DFT results

At the M06-SX level, Sn substituting for Sb (site 3 of 5) in Ga4Al2AsSb5 (P3m1) (1 in 20) (remark: doubtful) shows a cell spin magnetic moment of 0.000 μ_B and a largest local magnetic moment (spin contribution) of 0.000 μ_B.

According to r²SCAN+D4, P(I)^{0} in Ba2IP (R-3m) (calculated in a cell of 28 atoms) has a cell spin magnetic moment of 2 μ_B and a largest local magnetic moment (spin contribution) of 0.951 μ_B.

According to DD-RSH-CAM, Y(Zr) in K2Li2Te4Zr (C2) (site fraction 1/4) (remark: doubtful) has a cell spin magnetic moment of 1 μ_B.

At the WC level, Ga(Ge) in GeNa2S3 (P21/c) (25% Ga doping) shows a cell spin magnetic moment of 0.911 μ_B and a largest local magnetic moment (spin contribution) of 0.338 μ_B.

At the DFT (PBEsol) level, Fe(Ti) (site 2 of 2) in HfO8SiTi2 (Cmm2) (site fraction 1/4) (remark: doubtful: the moment doesn't fit the electron count, so bands are partly filled on this k-mesh) shows a cell spin magnetic moment of 3.5 μ_B and a largest local magnetic moment (spin contribution) of 2.628 μ_B.

At the mBEEF level, Lu substituting for W in wolframite-type MgWO4 (P2/c) (1 in 8) shows a cell spin magnetic moment of 3 μ_B and a largest local magnetic moment (spin contribution) of 0.701 μ_B.

At the DFT-LDA level, O(Cl) (4-fold site) in CdCl3K (Imma) (site fraction 1/18) shows a cell spin magnetic moment of 1 μ_B and a largest local magnetic moment (spin contribution) of 0.940 μ_B.

At the vdW-DF level, Pb(Bi) in BiCa2O6Sb (R3) (site fraction 1/4) shows a cell spin magnetic moment of 1 μ_B and a largest local magnetic moment (spin contribution) of 0.197 μ_B.

According to DFT (r2SCAN), a neutral Cs vacancy in Cs2NaBiCl6 (Fm-3m) (30-atom cell) has a cell spin magnetic moment of 1 μ_B and a largest local magnetic moment (spin contribution) of 0.063 μ_B.

At the DFT-LDA level, V(Hg)^{0} (site 1 of 2) in Hg2Se3Zn (P3m1) (calculated in a cell of 24 atoms) (remark: doubtful) shows a cell spin magnetic moment of 0.093 μ_B.

At the hybrid DFT (HSE06) level, Rb substituting for K in a sheet of KOsOCl4 (1 in 4) (remark: doubtful) shows a cell spin magnetic moment of 4 μ_B.

At the r²SCAN+rVV10 level, Pb substituting for Ag in FrAg2CuSe2 (C2/m) (1 in 8) shows a cell spin magnetic moment of 1 μ_B and a largest local magnetic moment (spin contribution) of 0.268 μ_B.

At the HISS level, a neutral K vacancy in elpasolite-type K2LiFeF6 (Fm-3m) (30-atom cell) shows a cell spin magnetic moment of 14 μ_B.

At the r²SCAN+rVV10 level, Sn(Al) in AlMnS4Y (Imma) (site fraction 1/4) (remark: not the ground state; doubtful: the moment doesn't fit the electron count, so bands are partly filled on this k-mesh) shows a cell spin magnetic moment of 19.35 μ_B and a largest local magnetic moment (spin contribution) of 4.448 μ_B.

At the BEEF-vdW level, a neutral Ar interstitial in Ca2MnBr6 (P-31m) (27-atom cell) shows a cell spin magnetic moment of 15 μ_B and a largest local magnetic moment (spin contribution) of 4.442 μ_B.

According to HLE16, Sn(Tl) in F6MoNaTl2 (Fm-3m) (site fraction 1/8) has a cell spin magnetic moment of 13 μ_B and a largest local magnetic moment (spin contribution) of 3.058 μ_B.